Simulation summary

We ran PBEsol on S substituting for Sc at the coincidence interface of Al3Sc(111) with Si-terminated 3C-SiC(111) (one solute atom per 1.16 nm², matched at 4:13 surface cells, rotated by 13.9°, SiC strained by 4.1% and 4.1%) (remark: not checked against measurements; an idealized interface, with no sites tried inside the SiC) and found that its segregation energy at the most stable site, relative to a substitutional site in bulk Al3Sc (negative = favorable segregation) is -2.25 eV.
We ran transition-state theory on r2SCAN+rVV10 with PBEsol's prefactor on a lone rhodium adatom at an A step on Rh(111) whose edge has copper in every second site (remark: this method missed its lab check on barriers; the program warned about an electronic state; the slab's magnetism may be an artefact; the added element's arrangement is assumed; the prefactor is assumed, and may be tenfold off) and found that its push-out rate per path for descending the step at 25 °C is 1.3e+08 s⁻¹, its push-out rate per path for descending the step at 100 °C is 9.2e+08 s⁻¹, its push-out rate per path for descending the step at 250 °C is 8.9e+09 s⁻¹ and its push-out rate per path for descending the step at 400 °C is 3.1e+10 s⁻¹.
We ran r²SCAN on tetragonal (P42/nmc) Hf0.5Zr0.5O2 with La on 3.12% of the cation sites, Ga on 3.12% of the cation sites and compensating vacancies on 1.56% of the O sites (stress-free, one quasi-random Hf15Zr15LaGaO63 cell) (remark: the same calculation in r2SCAN+rVV10 missed its lab check; the tetragonal cell is distorted, and is tetragonal only on average; the cell is held, and may deform if free; linear only in small fields) and found that its mean static dielectric constant at fixed strain is 47.2, its smallest principal component of the clamped static dielectric tensor is 19.8, its second-largest principal static permittivity at constant strain is 46.3 and its largest eigenvalue of the static dielectric tensor at fixed strain is 75.4.
When the C–N complex (C_O–N_O) in alpha-quartz silica (charge 0, spin 1/2, about C1 symmetry, nucleus: Si with 3 O at 1.62 to 1.64 Å and 1 C at 1.86 Å, 1.86 Å from the atom with the most spin) is calculated with HSE06 (remark: the isotropic part lacks core polarization), the ²⁹Si HFC Axx (principal value of smallest magnitude) is 41.8 MHz, the median-magnitude eigenvalue of A(²⁹Si) is 45.9 MHz and the ²⁹Si principal hyperfine coupling constant of largest magnitude is 48.0 MHz.
When gaseous MgCl(OH) (name: chloro(hydroxo)magnesium) is calculated with ωB97X-D3(BJ), the r(Mg-Cl) is 2.176 Å, the r(Mg-O) is 1.753 Å and the θ(Cl–Mg–O) is 180 deg.
When an O atom (bonded to 1 Ga and 2 Zn; to 1 In, 1 Ga and 1 Zn without the defect; 3.83 Å from the defect) at an O vacancy holding one H (charge -1; as H on metal; the missing O was bonded to 1 In and 2 Ga; nearest metals Ga at 1.5 Å, Zn at 1.6 Å, Zn at 2.3 Å, Ga at 2.5 Å and Ga at 3.0 Å) in amorphous InGaZnO4 is calculated with r²SCAN (remark: such values missed their lab check; a learned potential made the glass; metals trap two of the electrons, and in HSE06 such forms are almost never as stable as charge +1), the ¹⁷O QCC (C_Q) is 4.51 MHz and the quadrupolar asymmetry is 0.75.
We ran RPBE//r2SCAN+rVV10 on the reaction SiMe2(NMe2)2 → SiMe2(NMe2)* + NMe2* (SiMe2(NMe2)2 = bis(dimethylamino)dimethylsilane) on disordered RuO2 layer on Ru(0001), with 3.8 OH per nm² (a model of ruthenium's native oxide) (1.57 nm² cell) (remark: r2SCAN+rVV10 missed its lab check on barriers; its electronic state is in doubt; one patch of a glass that a learned potential made) and found that its ΔETS (vs. separated reactants) is 2.23 eV.
We ran r2SCAN ΔSCF on HSE06 geometries on an Al atom (bonded to 4 O at 1.74 to 1.96 Å; 1.7 Å from the defect's centre; 3.4 Å into the amorphous Al2O3 from the interface) at an O vacancy (charge 0; 5.1 Å into the amorphous Al2O3 from the interface) in a stack of amorphous Al2O3 on amorphous InGaZn4O7 (remark: atoms' shifts narrowly missed their lab check; one small model of the interface; the frozen core made Al's shifts 12% off in test molecules) and found that its Al 2p BE shift (reference: mean peak position inside the amorphous Al2O3, defect absent) is -1.05 eV.
We ran one-shot HSE06 on r2SCAN+rVV10 orbitals and geometries on a free-standing (010) slab of polar orthorhombic (Pca21) HfO2 with 2 cation layers (polar axis c, with 2 H2O taken up on each face per 26 Å² cell) (remark: this method missed its lab check; sensitive to the arrangement of H; the k-mesh can miss a band edge) and found that its depth of the bulk valence band maximum below the average of the two surface vacuum levels is 7.79 eV.
When the gas-phase dissociative ionization e⁻ + NMe2 → MeN=CH2⁺ + H + 2 e⁻ (parent molecule: dimethylaminyl radical) is calculated with B2GP-PLYP-D3(BJ)//ωB97X-D3(BJ) (remark: not checked against measurements), the 0 K thermochemical limit for the reaction is 10.39 eV.
When gaseous VO(NH2)3 (name: triamidooxovanadium) is calculated with ωB97M-V//ωB97X-D3(BJ), the ΔE_relax (cation, neutral geometry → cation geometry) is -0.41 eV and the E(anion//anion) − E(anion//neutral) is -0.97 eV.
When a W dopant on a Ta site (W_Ta) in Ta3N5 (tantalum(V) nitride) (Cmcm) (on the 8f site with 6 N neighbours at a mean 2.09 Å) is calculated with DD-RSH-CAM (remark: spin-orbit coupling matters here, and is left out; less sure for a partly filled d or f shell), the charge-state transition level (+1/0) referenced to the VBM is 2.19 eV and the donor ionization energy (+1/0) is 0.11 eV.
When Pt at an interstitial site (Pt_i) in Si (silicon) (charge +1, spin 1/2, about C2h symmetry, nucleus: Pt with 6 Si at 2.38 to 2.43 Å, part of the defect, 2.38 Å from the atom with the most spin) is calculated with HSE06 (remark: transition-metal guests' couplings missed their lab check; probably depends on the cell's size; much of the isotropic part may be the PAW potential's error; the orbital term is left out, and may be large), the isotropic ¹⁹⁵Pt hyperfine coupling constant A_iso is -347 MHz.
We ran ωB97M-V//ωB97X-D3(BJ) on the gas-phase dissociation AlCl(NCO)⁻ → AlCl + NCO⁻ (remark: not checked against measurements) and found that its dissociation energy at 0 K is 1.91 eV.
When the cleavage of the Si–H bond in the Si(OSiH3)3–H cluster model of native silicon oxide by HF2⁻ in aqueous solution (3 further explicit waters, etchant at 1 mol/L, associative path) is calculated with ωB97M-V/SMD//B3LYP-D4 (remark: this method missed its lab check), the relative electronic energy of the product complex (separated reactants set to zero) is -137.4 kJ mol⁻¹.
When Pca21-phase Hf0.5Zr0.5O2 doped with 6.25% Al and 6.25% Y (cation-site basis) and containing 3.12% compensating O vacancies (O-site basis) (stress-free, one quasi-random Hf14Zr14Al2Y2O62 cell) is calculated with r2SCAN+rVV10, the mass density ρ is 7.759 g/cm³ and the effective polar vibrational mode frequency is 276 1/cm.
We ran PBE0-D3(BJ)//ωB97X-D3(BJ) on the gas-phase dissociative electron attachment e⁻ + IrCp(CO) → Ir(CO) + Cp⁻ (remark: not checked against measurements; a ground state's spin is unsure) and found that its 0 K thermochemical limit for the reaction is 1.47 eV.
We ran PBEsol + transition-state theory with r2SCAN vibrations on a Cu vacancy (V_Cu) in CuAl2 (copper dialuminide) (I4/mcm) (remark: the same calculation in r2SCAN missed its lab check on diffusion in compounds) and found that its log10 of the basal-plane defect diffusion coefficient in cm²/s at 300 °C is -13.6.
We ran LAK ΔSCF on r2SCAN geometries on an In atom (neighbours O at 2.09, 2.11, 2.12, 2.18 and 2.24 Å; nearest metal Zn at 2.83 Å) in amorphous In-Zn oxide (In:Zn = 1:2) (defect-free, quenched sample 1) (remark: not checked against measurements; a learned potential made the glass) and found that its In 3d chemical shift in binding energy, referenced to the average of all In sites in the defect-free film is -0.20 eV.
When H2O adsorbed on a full inhibitor layer of acetic acid (bound by AcOH → C2H3O2* + ½ H2; 7.4 per nm²) on W(110) (clean surface) (1.48 nm² cell, gas at 10 Pa) is calculated with transition-state theory on r2SCAN+rVV10 (remark: this method missed its lab check on layers' densities and losses), the common logarithm of the fraction of sites occupied by the intact molecule at equilibrium at 250 °C, disregarding reactions is -9.0.
When the reaction O-H* + MoOF4 → O-MoOF3* + HF at a full inhibitor layer of acetylacetone (enol) (bound by Hacac + OH* → C5H7O2* + H2O; 3.6 per nm²), less one molecule per cell, on a-Al2O3 (7.2 OH/nm²) (1.11 nm² cell, gas at 10 Pa) is calculated with transition-state theory on optB88-vdW//r2SCAN+rVV10 (remark: not checked against measurements; one patch of a glass that a learned potential made; the slab has a lower form; with estimated vibrations), the Arrhenius activation energy for product desorption into the gas phase at 400 °C is 0.34 eV and the log10 of the desorption rate constant of the gaseous product in s⁻¹ at 400 °C is 11.6.
When the reaction Si-CH3 + H2O → Si-OH + CH4 of one molecule with one Si-CH3 bond in hydrogenated amorphous silicon carbide (SiC:H) with 42% H (modelled as Si40C44H60) (at one 1.88 Å bond picked as typical, with the attacked Si bonded to 1 H and 3 C, and the leaving C to 3 H and 1 Si at angles of 109°, 111° and 115° to the bond) is calculated with rev-vdW-DF2 on r2SCAN+rVV10 geometries (remark: barely checked against measurements; the glass is a bond-switching model; probably about 0.2 eV too low, to judge by coupled cluster on molecules), the transition state energy ETS (referenced to the free gas and pristine glass) is 2.37 eV and the Ea (from the molecule's lowest state next to the bond) is 2.24 eV.
When a C atom (in C12H13Ru; bonded to H and 2 C, and to 2 Ru of the surface) of reacted (benzene)(1,3-cyclohexadiene)ruthenium (split into C12H13Ru (on Al and Ru) and H (on Ru)) on bare RuAl(110) (coverage 1.00 per nm²) is calculated with r2SCAN+rVV10 (remark: other products may be lower), the C–H bond length is 1.19 Å, the min. C-C bond distance is 1.45 Å, the maximum bond distance r_max(C–C) is 1.48 Å, the d_min(C_ads–Ru_surf) is 2.16 Å, the d_max(C–Ru) to the surface is 2.43 Å and the vertical position with respect to the top non-H surface atom prior to adsorption is 1.9 Å.
When the reaction Si-H + HBr → Si-Br + H2 of one molecule with one Si-H bond in hydrogenated amorphous silicon nitride (SiN:H) with 20% H (modelled as Si44N62H26) (at one 1.47 Å bond picked for a low transition state, with the attacked Si bonded to 1 H and 3 N, and the leaving H to 1 Si) is calculated with PBE0-D3(BJ) on r2SCAN+rVV10 geometries (remark: the glass is a bond-switching model; the molecule splits at another bond first), the theoretical product-state energy gap of the cell at the Gamma point is 5.51 eV.